Computed values

compound  symmetry  system  experimental value  method  result
Ca3AsCl3  Pm-3m  -  -  r2SCAN+rVV10  mass per unit volume 2.68 g/cm^3; ΔE vs. competing phases -26 meV/atom; cohesive energy (E_coh) 4.31 eV per atom
C11b PdZr2  -  -  PdZr2 (amorphous): density 7.84 g/cm³ (melt-spun metallic glass, nominal composition)  r²SCAN  mass per unit volume 7.99 g/cm^3; ΔE vs. competing phases -37 meV/atom; cohesive energy (E_coh) 5.65 eV per atom; total density of states (TDOS) at E_F 0.61 per eV per atom
U3Co3Sb4  I-43d  -  -  GGA-PBE  mass per unit volume 11.37 g/cm^3; ΔE vs. competing phases -98 meV/atom; cohesive energy (E_coh) 4.87 eV per atom; total density of states (TDOS) at E_F 1.26 per eV per atom
CrO3Ti  P-1, triclinic  -  -  r2SCAN+U+rVV10  mass per unit volume 4.80 g/cm^3; ΔE vs. competing phases 23 meV/atom
AlH6Li2Na  P-3, trigonal  -  -  GGA-PBEsol  mass per unit volume 1.20 g/cm^3
F4H2Mg  P21/c, monoclinic  -  -  r2SCAN+rVV10  mass per unit volume 2.65 g/cm^3; ΔE vs. competing phases 23 meV/atom; cohesive energy (E_coh) 4.03 eV per atom
CaF6Pu  Amm2, orthorhombic  -  -  r²SCAN  mass per unit volume 6.60 g/cm^3; cohesive energy (E_coh) 5.28 eV per atom
Br5Cs2Pt  P4/mmm, tetragonal  NM calculation  -  r2SCAN+rVV10  mass per unit volume 4.88 g/cm^3; cohesive energy (E_coh) 3.15 eV per atom; total density of states (TDOS) at E_F 0.055 per eV per atom